Computed values

| formula | space group | system | functional | remark | volume calculated with the RPBE functional [Å³/atom] | energy of formation E_f at the RPBE level [eV/atom] |
|---|---|---|---|---|---|---|
| Nd3ZrSb5 | P63/mcm | compare: mixture | RPBE | 4f levels left out | 28.50 | -0.938 |